Relaxed structures from a DFT study of the reaction N-TiCl3* + NH2 → N-TiCl2(NH2)* + Cl (ligand's substitution by a radical; following N-H* + TiCl4 → N-TiCl3* + HCl; the grafted Ti is bonded to one N and two NH of the surface) on TiN(111), with a full layer of NH in the places of the next N

They can include metastable forms and reference structures, such as a clean host or a free molecule. Learned potentials proposed many of the starting structures, and made any amorphous part.

A slab (Cl2H13N49O12Ti49), relaxed in r2SCAN+rVV10 with the first 48 atoms held:
125
Lattice="10.3475 0 0 -5.1737 8.9612 0 0 0 25" pbc="T T F"
O 1.725 0 6
O 6.898 0 6
O -0.862 1.494 6
O 4.312 1.494 6
O 1.725 2.987 6
O 6.898 2.987 6
O -0.862 4.481 6
O 4.312 4.481 6
O -3.449 5.974 6
O 1.725 5.974 6
O -0.862 7.468 6
O 4.312 7.468 6
Ti 3.449 0 6.95
Ti 8.623 0 6.95
Ti 0.862 1.494 6.95
Ti 6.036 1.494 6.95
Ti -1.725 2.987 6.95
Ti 3.449 2.987 6.95
Ti 0.862 4.481 6.95
Ti 6.036 4.481 6.95
Ti -1.725 5.974 6.95
Ti 3.449 5.974 6.95
Ti -4.312 7.468 6.95
Ti 0.862 7.468 6.95
N 0 0 8.17
N 5.174 0 8.17
N 2.587 1.494 8.17
N 7.761 1.494 8.17
N 0 2.987 8.17
N 5.174 2.987 8.17
N -2.587 4.481 8.17
N 2.587 4.481 8.17
N 0 5.974 8.17
N 5.174 5.974 8.17
N -2.587 7.468 8.17
N 2.587 7.468 8.17
Ti 1.725 0 9.389
Ti 6.898 0 9.389
Ti -0.862 1.494 9.389
Ti 4.312 1.494 9.389
Ti 1.725 2.987 9.389
Ti 6.898 2.987 9.389
Ti -0.862 4.481 9.389
Ti 4.312 4.481 9.389
Ti -3.449 5.974 9.389
Ti 1.725 5.974 9.389
Ti -0.862 7.468 9.389
Ti 4.312 7.468 9.389
N 3.451 0 10.613
N 8.617 0.004 10.614
N 0.86 1.491 10.609
N 6.036 1.495 10.614
N -1.724 2.986 10.613
N 3.448 2.984 10.61
N 0.862 4.48 10.611
N 6.04 4.48 10.609
N -1.719 5.975 10.608
N 3.447 5.975 10.608
N -4.31 7.468 10.608
N 0.862 7.474 10.615
Ti 5.177 0.008 11.844
Ti 2.579 1.489 11.834
Ti 7.755 1.498 11.843
Ti 0.002 2.983 11.828
Ti 5.17 2.993 11.832
Ti -2.575 4.485 11.833
Ti 2.589 4.486 11.825
Ti 0.007 5.978 11.834
Ti 5.167 5.977 11.819
Ti -2.585 7.463 11.824
Ti 2.589 7.464 11.832
Ti 5.17 8.957 11.829
N 1.729 2.982 13.041
N 4.305 4.489 13.043
N -3.444 5.97 13.034
N 1.725 5.983 13.05
N 4.304 7.467 13.044
N 6.89 0.013 13.068
N -0.862 1.492 13.057
N 4.313 1.493 13.053
N 6.903 2.983 13.052
N -0.85 4.479 13.056
N -0.859 7.469 13.058
N -3.456 8.947 13.052
Ti 6.063 4.475 14.24
Ti -4.305 7.458 14.249
Ti 3.442 0 14.299
Ti 0.856 1.477 14.303
Ti -1.718 3.002 14.314
Ti 3.446 2.966 14.268
Ti 0.873 4.472 14.258
Ti -1.709 5.973 14.305
Ti 3.436 5.981 14.259
Ti 0.874 7.48 14.317
Ti 3.441 8.959 14.298
Ti 6.005 1.554 14.356
N 2.571 1.476 15.323
N -2.567 4.491 15.334
N 5.164 0.01 15.364
N 7.762 1.506 15.365
N 0.02 2.984 15.355
N 5.149 3.045 15.386
N 2.645 4.473 15.414
N 5.162 5.886 15.414
N 0.021 5.97 15.353
N -2.597 7.453 15.351
N 2.591 7.469 15.352
N 5.169 8.934 15.351
H 2.636 1.619 16.336
H 2.185 4.483 16.327
H 7.544 4.514 16.332
H 5.308 6.419 16.277
H 5.142 0.039 16.38
H 7.784 1.454 16.379
H 0.038 2.987 16.372
H 0.008 5.954 16.369
H 2.708 7.339 16.361
H -2.608 7.476 16.366
H 5.173 8.926 16.368
Ti 4.545 4.256 16.774
N 6.14 4.096 17.83
H 6.655 3.225 17.872
Cl 3.202 2.833 18.082
Cl 3.854 6.17 18.126
H 6.192 4.568 18.725
